Simulation summary

Sc2SiAl in Pmma, cell parameters taken from Sc2GaAl by r²SCAN → mean NN distance 2.803 Å, average distance from the Si site to its 8 nearest neighbors 2.839 Å
Ni3AgAu2In6 in R-3, +1.5% equibiaxial strain in (0001) by vdW-DF3-opt1 → N(E) within ~0.4 eV of EF 0.466 states/eV per atom
Mg3HgS4 in P-43m, -0.75% strain applied along the [001] axis by PBEsol on HSE06 bands with spin–orbit coupling → direction-averaged μe at room temperature 195.4 cm²/(V s), μn (∥ stress, 300 K) 195.0 cm²/(V s), average electron mobility perpendicular to the stress at room temperature 195.6 cm²/(V s)
V2MnFe in Fm-3m by SevenNet-0 (machine-learned potential) (remark: without LO-TO splitting) → highest phonon wavenumber at q = 0 (without LO–TO splitting) 202 cm^-1
WGe2 in I4/mmm by GGA-PBEsol (remark: without LO-TO splitting) → highest phonon wavenumber at q = 0 (without LO–TO splitting) 269 cm^-1
TaNbW8Mo2 in Cm by optB86b-vdW → N(E) within ~0.4 eV of EF 0.449 states/eV per atom
Ag2ZnGeTe2Se2 in P1 by r²SCAN → electron band mass 0.08 m_0
Pd3Pt3GeSi2 in P-6 by GGA-PBEsol → lowest zone-center optical phonon frequency (negative if imaginary) 56.74 cm^-1, phonon contribution to the basal-plane electrical resistivity at room temperature 24.36 uOhm cm, phonon contribution to the c-axis resistivity at room temperature 20.12 uOhm cm, electron-phonon coupling strength λ 0.257, electronic mean free path ℓ at room temperature 11.64 nm
SrSb2SnO6 in R3, +4.5% uniaxial strain along [0001], other dimensions held by r²SCAN (remark: doubtful) → static relative permittivity 6.9
CdSnBr6 in R-3 by r²SCAN → V/N 30.1 A^3/atom
RuNi2Cu in P-6m2, -0.75% strain applied along the [1-100] axis by HISS → theoretical energy band gap 0.00 eV
TiTaAl2 in P2/m by EAM (force field) → lowest zone-center optical phonon frequency (negative if imaginary) -63.47 cm^-1
SnGe3O4 in Pm by r2SCAN+rVV10 → average distance from the O site to its 3 nearest neighbors 1.983 Å
Sr2CoO3 in Immm by DFT-LDA → magnetization M 0.25 μB per atom
In2Ga2NP2As in Pmm2 by r²SCAN → N(E) within ~0.4 eV of EF 0.026 states/eV per atom, highest Gamma-point phonon wavenumber of the calculated cell 509.3 cm^-1, enthalpy of mixing ΔH_mix from the Pmm2 end members In4NP2As and Ga4NP2As 48.67 meV atom⁻¹
YTlPbI6 in P312 by MS-PBEl → hole effective mass mh* harmonically averaged over directions 3.603 m_0